First-principles data

InTaO4 (space group C2/c)
functional: r2SCAN
calculated band gap E_g: 3.5 eV

CuGa3As2Se2 (space group P-4m2)
functional: DD-r2SCANH with spin-orbit coupling
calculated band gap E_g: 0.8 eV

orthorhombic Ga₃O₃N (space group Imm2)
functional: HSE06
calculated band gap E_g: 2.4 eV

monoclinic Li₃Zn₂SbO₆ (space group C2/m)
functional: HSE06
calculated band gap E_g: 4.6 eV

rhombohedral HgZnO₂ (space group R3̄m)
functional: DD-RSH-CAM with spin-orbit coupling
calculated band gap E_g: 3.1 eV

2H-CuScO₂ (space group P6₃/mmc)
functional: DD-RSH-CAM with spin-orbit coupling
calculated band gap E_g: 4.7 eV
experiment: CuScO2 (phase not stated): optical gap = 3.3 eV

monoclinic YIn₇N₈ (space group Cm), start: HSE06
functional: G0W0@HSE06 with spin-orbit coupling
calculated band gap E_g: 1.4 eV

4H-ZnS (space group P6₃mc)
functional: HSE06
calculated band gap E_g: 3.3 eV
experiment: band gap = 3.85 eV (4H)

tetragonal Cu₂MgSiTe₄ (space group I4̄)
functional: DD-r2SCANH with spin-orbit coupling
calculated band gap E_g: 1.2 eV

rhombohedral Sc₇Al₈TiF₄₈ (space group R3̄)
functional: HSE06
calculated band gap E_g: 3.5 eV

monoclinic InGa₂AlO₆ (space group C2/c)
functional: HSE06
calculated band gap E_g: 3.9 eV

AgAsO3 (space group C2/c)
functional: an optimally tuned hybrid with spin-orbit coupling
calculated band gap E_g: 4.0 eV

monoclinic YAl₇N₈ (space group Cm)
functional: G0W0 with spin-orbit coupling
calculated band gap E_g: 5.0 eV

monoclinic SiAs₄Se₈ (space group C2)
functional: HSE06+D3
calculated band gap E_g: 1.6 eV

Be16Si16As31P (space group C2)
functional: r2SCANh
calculated band gap E_g: 1.8 eV

triclinic CuTiF₆ (space group P1̄)
functional: HSE06
calculated band gap E_g: 4.5 eV